DFT results

compound & space group & system & method & remark & isotropic ¹⁷⁷Hf hyperfine coupling a [MHz] & axial ¹⁷⁷Hf hyperfine coupling b (A∥ = a + 2b) [MHz] \\
\hline
monoclinic HfO2 & P21/c & Lu on Hf's site next to a vacancy of O, charge 0, spin 1/2, on the O site with 3 Hf at a mean 2.08 Å, about C1 symmetry, nucleus: Hf with 6 O at 2.04 to 2.23 Å, 3.44 Å from the atom with the most spin & PBEsol on HSE06 geometries & hardly checked against measurements for such a metal; the orbital term is left out, and may be large; the isotropic part lacks core polarization & 87.8 & 10.2 \\